DFT results

With PBEsol, we obtain for I substituting for Te (site 2 of 2) in La<sub>6</sub>GeTe<sub>3</sub>S<sub>2</sub> (space group C2/m) (1 out of 9) a D(E) averaged from about 0.4 eV below to about 0.4 eV above E<sub>F</sub> of 0.479 states/eV per atom. With LDA, we obtain for the neutral Cu vacancy (next to 2 Ag, 6 Co and 4 Cu) in Co<sub>3</sub>Ag<sub>2</sub>Cu<sub>3</sub> (space group Cm) (24-atom supercell) a D(E) averaged from about 0.4 eV below to about 0.4 eV above E<sub>F</sub> of 1.121 states/eV per atom, a spin polarization near the Fermi level of -67.00 %, a total magnetic moment per cell of 14.17 Bohr magnetons and a max. atomic spin moment m<sub>s</sub> of 1.558 Bohr magnetons. With PBEsol, we obtain for PbAgBi (space group Cmc2<sub>1</sub>) a D(E) averaged from about 0.4 eV below to about 0.4 eV above E<sub>F</sub> of 0.354 states/eV per atom. Calculations on Co substituting for Ni in Ni<sub>2</sub>GaO<sub>4</sub> (space group I4<sub>1</sub>/amd) (1 out of 8) with r2SCAN+rVV10 yield a D(E) averaged from about 0.4 eV below to about 0.4 eV above E<sub>F</sub> of 0.356 states/eV per atom, a spin polarization near the Fermi level of 86.81 %, a total magnetic moment per cell of 11 Bohr magnetons and a max. atomic spin moment m<sub>s</sub> of 1.463 Bohr magnetons. Calculations on Hg substituting for Al (site 2 of 6) in AgCu<sub>3</sub>Al<sub>6</sub> (space group P3m1) (1 out of 18) with r2SCAN yield a D(E) averaged from about 0.4 eV below to about 0.4 eV above E<sub>F</sub> of 0.263 states/eV per atom. With HSE06, we obtain for a neutral C interstitial in Mg8ScPt6 (space group R-3) (30-atom cell) a D(E) averaged from about 0.4 eV below to about 0.4 eV above E<sub>F</sub> of 0.316 states/eV per atom. With PBEsol, we obtain for Co substituting for Pt in NbPtSi (space group Pnma) (1 out of 8) a D(E) averaged from about 0.4 eV below to about 0.4 eV above E<sub>F</sub> of 0.574 states/eV per atom. Calculations on Si<sub>27</sub>PC<sub>4</sub> (space group P1) (distant dopant pair) with PBEsol (remark: doubtful: the cells may differ in a second way, such as a distortion that only some of them made, so their differences needn't come from the stated change) yield a D(E) averaged from about 0.4 eV below to about 0.4 eV above E<sub>F</sub> of 0.101 states/eV per atom and a pair association energy (negative favors association) of 0.465 eV. Calculations on Mg substituting for Zn in Mn2RuZnN (space group P4/mmm) (1 in 8) with HSE06 yield a D(E) averaged from about 0.4 eV below to about 0.4 eV above E<sub>F</sub> of 0.306 states/eV per atom, a spin polarization near the Fermi level of -16.32 %, a total magnetic moment per cell of 5.028 Bohr magnetons and a max. atomic spin moment m<sub>s</sub> of 3.680 Bohr magnetons. Calculations on Ti4MnAu3 (space group P4/mmm) with r2SCAN yield a D(E) averaged from about 0.4 eV below to about 0.4 eV above E<sub>F</sub> of 0.724 states/eV per atom and a spin polarization near the Fermi level of 12.25 %. With PBEsol, we obtain for neutral antisite vanadium on the Ga sublattice in VRh<sub>2</sub>Ga (space group P4/mmm) (32-atom supercell) a D(E) averaged from about 0.4 eV below to about 0.4 eV above E<sub>F</sub> of 0.732 states/eV per atom. Calculations on Hf<sub>5</sub>TiCN<sub>5</sub> (space group Pm) with r2SCAN-L yield a D(E) averaged from about 0.4 eV below to about 0.4 eV above E<sub>F</sub> of 0.317 states/eV per atom. Calculations on Sb substituting for Sn in Zr<sub>6</sub>IrSn<sub>2</sub> (space group P-62m) (1 out of 6) with PBEsol yield a D(E) averaged from about 0.4 eV below to about 0.4 eV above E<sub>F</sub> of 0.968 states/eV per atom. With r2SCAN, we obtain for Au substituting for Sn in PbSn2HgTe4 (space group Pmmm) (1 in 8) a D(E) averaged from about 0.4 eV below to about 0.4 eV above E<sub>F</sub> of 0.309 states/eV per atom. With HSE06, we obtain for TiIrSi (space group Pnma) a D(E) averaged from about 0.4 eV below to about 0.4 eV above E<sub>F</sub> of 0.480 states/eV per atom. With r2SCAN, we obtain for Sc4CoPd2Zn (space group R-3m) a D(E) averaged from about 0.4 eV below to about 0.4 eV above E<sub>F</sub> of 0.604 states/eV per atom.